formula; space group; system; functional; remark; result; measured
CsSr2AsCl2; P-6m2; -; GGA-PBEsol; -; "hole mass (harmonic mean over directions) 0.672 m_e; shear modulus (Hill average) 13.12 GPa; Young's modulus (Hill average) 33.70 GPa; elastic constant C11 45.31 GPa; elastic constant C12 21.65 GPa"; -
B1 N2 Sc1; C2/m; -; DFT-LDA; doubtful: the gap is so narrow that the bands may be inverted; hole mass (harmonic mean over directions) 1.381 m_e; -
As1 O10 P1 Sb2; C2; -0.75% [001] uniaxial strain; GGA-PBE; -; "hole mass (harmonic mean over directions) 2.335 m_e; energy relative to the unstrained cell 0.639 meV/atom; uniaxial stress, positive in tension -1.666 GPa"; -
B1 Ga5 P6; Cm; -; GGA-PBEsol; -; "hole mass (harmonic mean over directions) 0.244 m_e; shear modulus (Hill average) 61.24 GPa; Young's modulus (Hill average) 150.9 GPa; Poisson's ratio (Hill average) 0.232; Vickers hardness (empirical estimate) 9.247 GPa"; -
Al1 Ga2 N3; P3m1; -; DFT-LDA; -; hole mass (harmonic mean over directions) 0.496 m_e; -
Ge1 O8 Si2 Sn1; Cmm2; -; LDA (VWN); -; hole mass (harmonic mean over directions) 1.373 m_e; -
GeSiO4; C2/m; at 3 GPa; GGA-PBEsol; -; hole mass (harmonic mean over directions) 1.247 m_e; -
InAl4P3As2; R3m; +2.4% biaxial strain in the (0001) plane; GGA-PBE; -; "hole mass (harmonic mean over directions) 0.268 m_e; energy relative to the unstrained cell 12.38 meV/atom; mean in-plane stress, positive in tension 3.488 GPa"; -
ordered Ge0.375Si0.625; Cm; +3% [100] uniaxial strain; GGA-PBE; -; hole mass (harmonic mean over directions) 0.164 m_e; -
diamond (C); -; at 4 GPa; SCC-DFTB (tight binding); -; hole mass (harmonic mean over directions) 0.437 m_e; C (diamond, Fd-3m) at ambient pressure: hole mass = 0.75 m_e (300 K, density-of-states)
GeHf2O6; C222; -; vdW-DF-C09; doubtful; hole mass (harmonic mean over directions) 2.829 m_e; -
Al1 As1 In1 P1; Pmm2; +3% shear, axes [100] and [001]; PBEsol+D3(BJ); -; "hole mass (harmonic mean over directions) 0.199 m_e; energy relative to the unstrained cell 3.059 meV/atom; shear stress 1.398 GPa"; -